Computed values

## C7H5Bi (space group Pc)
HSE06+D3 results
D_calc: 3.084 g/cm3
⟨dNN⟩: 1.198 Å
unit-cell parameter a: 3.613 Å
lattice parameter b: 6.159 Å
unit-cell parameter c: 14.46 Å
average distance from the Bi site to its 2 nearest neighbors: 2.229 Å

## PbGe2Se2Te (space group P3m1)
DFT-r2SCAN results
D_calc: 6.511 g/cm3
⟨dNN⟩: 2.803 Å
unit-cell parameter a: 4.145 Å
unit-cell parameter c: 10.93 Å
average distance from the Ge site to its 6 nearest neighbors: 2.937 Å

## In2O2Te (space group I4/mmm)
DFT-PBEsol results
D_calc: 7.458 g/cm3
⟨dNN⟩: 2.410 Å
unit-cell parameter a: 3.839 Å
unit-cell parameter c: 11.76 Å
average distance from the In site to its 4 nearest neighbors: 2.184 Å

## Hf5MnRh4 intermetallic (space group P4/mmm)
DFT-r2SCAN results
D_calc: 13.39 g/cm3
⟨dNN⟩: 2.777 Å
unit-cell parameter a: 3.214 Å
unit-cell parameter c: 16.32 Å
average distance from the Hf site to its 14 nearest neighbors: 2.983 Å

## β-Ti3Au (space group Pm-3n)
DFT-r2SCAN results
D_calc: 8.588 g/cm3
⟨dNN⟩: 2.619 Å
unit-cell parameter a: 5.088 Å
average distance from the Ti site to its 14 nearest neighbors: 2.956 Å
measured: a = 5.094 Å (A15)

## calcium zinc telluride (Ca4ZnTe5) (space group R-3m)
DFT-r2SCAN results
D_calc: 4.662 g/cm3
⟨dNN⟩: 3.110 Å
unit-cell parameter a: 4.420 Å
unit-cell parameter c: 54.55 Å
average distance from the Te site to its 6 nearest neighbors: 3.136 Å

## NbTa3B4 (space group Pmm2)
DFT-r2SCAN results
D_calc: 12.48 g/cm3
⟨dNN⟩: 2.143 Å
unit-cell parameter a: 3.158 Å
lattice parameter b: 3.286 Å
unit-cell parameter c: 8.707 Å
average distance from the Nb site to its 7 nearest neighbors: 2.433 Å

## Nb3Mo5 intermetallic (space group P4/mmm)
DFT-r2SCAN results
D_calc: 9.585 g/cm3
⟨dNN⟩: 2.749 Å
unit-cell parameter a: 3.198 Å
unit-cell parameter c: 12.85 Å
average distance from the Nb site to its 14 nearest neighbors: 2.963 Å

## iron nickel gallium germanide (Fe4Ni2GaGe) (space group P-4m2)
DFT-r2SCAN results
D_calc: 8.547 g/cm3
⟨dNN⟩: 2.475 Å
unit-cell parameter a: 4.052 Å
unit-cell parameter c: 5.718 Å
average distance from the Ge site to its 8 nearest neighbors: 2.474 Å

## C10H6In2F4N4 (space group C2/m)
HSE06+D3 results
D_calc: 2.409 g/cm3
⟨dNN⟩: 1.355 Å
unit-cell parameter a: 10.64 Å
lattice parameter b: 9.624 Å
unit-cell parameter c: 6.581 Å
lattice angle β of the conventional cell: 93.87 deg

## Ga6SeTe8 (space group P3m1)
r²SCAN+rVV10 results
D_calc: 6.414 g/cm3
⟨dNN⟩: 2.743 Å
unit-cell parameter a: 4.003 Å
unit-cell parameter c: 28.32 Å
average distance from the Ga site to its 6 nearest neighbors: 2.830 Å

## Ni2Ru intermetallic (space group P2/m)
DFT-PBEsol results
D_calc: 10.56 g/cm3
⟨dNN⟩: 2.486 Å
unit-cell parameter a: 4.382 Å
lattice parameter b: 2.536 Å
unit-cell parameter c: 6.183 Å
lattice angle β of the conventional cell: 90.45 deg

## magnesium manganese lead oxide (MgMn2PbO6) (space group R3)
DFT-r2SCAN results
D_calc: 6.825 g/cm3
⟨dNN⟩: 1.972 Å
unit-cell parameter a: 5.263 Å
unit-cell parameter c: 13.31 Å
average distance from the Pb site to its 6 nearest neighbors: 2.430 Å

## lutetium copper phosphide (LuCu3P2) (space group P-3m1)
DFT-r2SCAN results
D_calc: 8.198 g/cm3
⟨dNN⟩: 2.434 Å
unit-cell parameter a: 3.922 Å
unit-cell parameter c: 6.501 Å
average distance from the Lu site to its 14 nearest neighbors: 3.002 Å

## Ag5Pd5Sn2 intermetallic (space group Pmm2), Pmm2-ordered, unlike-pair fraction 17%
DFT-r2SCAN results
D_calc: 10.68 g/cm3
⟨dNN⟩: 2.787 Å
unit-cell parameter a: 4.124 Å
lattice parameter b: 4.143 Å
unit-cell parameter c: 11.91 Å

## iron(III) bromide (space group R-3)
r²SCAN+rVV10 results
remark: not the ground state
D_calc: 4.495 g/cm3
⟨dNN⟩: 2.541 Å
unit-cell parameter a: 6.404 Å
unit-cell parameter c: 18.45 Å
average distance from the Br site to its 2 nearest neighbors: 2.541 Å
measured: density 4.5 g/cm³ (hexagonal), a = 6.42, c = 18.4 Å (α-TiCl3 type, X-ray diffraction)